rhombohedral ordered Hf₀.₈Zr₀.₂N (R3m) by linear response in PBEsol => electron-phonon coupling strength 0.80
orthorhombic Ce₃SbAs₂ (Immm), element: Sb by a learned potential, harmonic, on a structure that the potential relaxed and DFT didn't => lowest zone-center optical phonon frequency (MLIP, imaginary shown as negative) 76 cm⁻¹, highest Γ-point phonon frequency without LO-TO splitting (machine-learning potential) 177 cm⁻¹, minimum phonon frequency over cell-doubling q-points with a machine-learned interatomic potential (negative values denote imaginary frequencies) 48 cm⁻¹, wavenumber of the largest imaginary mode from a machine-learned force field (written as negative, 0 if absent) 0 cm⁻¹, maximum phonon frequency (machine-learning potential) 191 cm⁻¹, mean phonon frequency ⟨ω⟩ (MLIP) 124 cm⁻¹
monoclinic ZrCu₂Te₃ (C2/m) by r²SCAN+rVV10 => density 6.70 g/cm3, E_hull (compound itself excluded from the hull) -35 meV atom⁻¹, atomization energy per atom 4.22 eV per atom, density of states at the Fermi level 0.02 per eV per atom
anti-K2NiF4-type Bi₂Ca₄O by r²SCAN+rVV10 with the gap of HSE06, with independent particles => thin-film extinction coefficient (k) at λ = 193 nm 1.90, film refractive index at 193 nm 1.27
TiSn2O6 (P42/mnm) by r²SCAN+rVV10 => net magnetic moment μ 0.0 μ_B/atom
rhombohedral InSc₂S (R3̄m) by r2SCAN => modulus of rigidity (G) 46 GPa, elastic modulus (E) 116 GPa
monoclinic NdRb₂P₅O₁₅ (Cc) by r2SCAN => electronic part of the relative permittivity at the r²SCAN level 2.52
rhombohedral ordered Ba₀.₈Sr₀.₂HfO₃ (R3̄m) by r2SCAN => formation energy -3.6 eV per atom
hexagonal Pt₅La (P6/mmm) by r2SCAN => formation energy -0.8 eV per atom
rhombohedral ordered Hg₀.₅Cd₀.₅Se₀.₅S₀.₅(011̄8) surface (R3m) by r2SCAN => γ_surf 0.3 J/m²
ScNb2B6 (P6/mmm), (10-13) surface by r2SCAN => γ_surf 2.5 J/m²
holmium titanate pyrochlore by r2SCAN => density 7.03 g/cm3, E_hull (compound itself excluded from the hull) 14 meV atom⁻¹; vs experimental value: density 6940 kg/m³
tetragonal SnLaO(100) surface (P4/nmm) by r²SCAN+rVV10 => vacuum work function 2.6 eV
tetragonal AlZnTi₂ (P4/mmm) by r2SCAN => mean atomic volume 16 Å^3/atom
NiMnIn2O6 (P21/c), (111) surface by r2SCAN => γ_surf 1.3 J/m²
monoclinic SnGe₂O₆ (C2/c) by HSE06 => calculated minimum vertical gap between the valence and conduction bands 4.39 eV
orthorhombic GaTa₄C₂ (Cmcm) by r2SCAN => density 14.16 g/cm3, E_hull (compound itself excluded from the hull) 63 meV atom⁻¹, atomization energy per atom 7.69 eV per atom, density of states at the Fermi level 0.37 per eV per atom
Pr2MgGeO6 (R-3) by HSE06 => mean atomic volume 12 Å^3/atom
delafossite CuNdO₂ by r2SCAN => formation energy -2.5 eV per atom
orthorhombic NbHfB₂ (Amm2) by r2SCAN => net magnetic moment μ 0.0 μ_B/atom
tetragonal Mo₃Nb₄Ti (P4/mmm) by r2SCAN => density 8.74 g/cm3, E_hull (compound itself excluded from the hull) 24 meV atom⁻¹, atomization energy per atom 6.00 eV per atom, density of states at the Fermi level 1.03 per eV per atom
Y3Cu3Sb4 (I-43d) by r²SCAN0 => net magnetic moment μ 0.0 μ_B/atom
tetragonal Zn₃Ni₄Ge(112) surface (I4/mmm), non-spin-polarized by r2SCAN => γ_surf 1.6 J/m²
Sn3GeO8 (P3221) by HSE06 => formation energy -1.4 eV per atom
tetragonal CdSiBi₂(101) surface (I4̄2d) by r²SCAN+rVV10 => γ_surf 0.6 J/m²
SrCa2AlN3 (P21/c) by r²SCAN, of the electrons alone, at long wavelengths => n_max − n_min 0.040, refractive index n 2.319
trigonal Zr₃Te₂S₄ (P3m1) by r²SCAN+rVV10 (remark: without scattering by electrons) => BTE-calculated LTC along the a axis at 300 K using r2SCAN 11.31 W m-1 K-1, component of the lattice thermal conductivity tensor along b at 300 K (DFT-r2SCAN, BTE) 11.31 W m-1 K-1, phonon thermal conductivity along the c axis at 300 K from r2SCAN Boltzmann transport calculations 0.83 W m-1 K-1, directionally averaged lattice thermal conductivity κl at 300 K for a monoisotopic composition (Peierls–Boltzmann equation, r2SCAN) 8.00 W m-1 K-1, highest directional κL at 300 K (r2SCAN+vdW) 11.3 W m-1 K-1
tetragonal AlTi₈ (I4/mmm) by r2SCAN => mean atomic volume 17 Å^3/atom
Pd2AuTe6 (C2/m) by rev-vdW-DF2 => net magnetic moment μ 0.0 μ_B/atom
rhombohedral Bi₃AsS₃ (R3m), temperature: 300 by r²SCAN+rVV10 (remark: without scattering by electrons) => lattice contribution to the thermal conductivity at 300 K, maximized over direction (Boltzmann equation, r2SCAN functional) 3.92 W m-1 K-1, directionally averaged lattice thermal conductivity κl at 300 K for a monoisotopic composition (Peierls–Boltzmann equation, r2SCAN) 2.83 W m-1 K-1, BTE-calculated LTC along the a axis at 300 K using r2SCAN 3.92 W m-1 K-1, component of the lattice thermal conductivity tensor along b at 300 K (DFT-r2SCAN, BTE) 3.92 W m-1 K-1, phonon thermal conductivity along the c axis at 300 K from r2SCAN Boltzmann transport calculations 0.66 W m-1 K-1
spinel ZnIn2O4 (Fd-3m) by perturbation theory (r²SCAN) => optical dielectric constant (AMSET input) 4.2
orthorhombic Al₅Ni₂Sr (Immm) by r2SCAN => intermediate-to-maximum principal plasma frequency ratio 0.80, solar absorptance of a flat surface 40 %, visible light transmission (VLT) at 10 nm film thickness 26.1 %, plasmonic quality factor −ε1/ε2 at 555 nm 0.00, spectral reflectance at 555 nm 51 %, polarization contrast in reflectance at 555 nm 14 points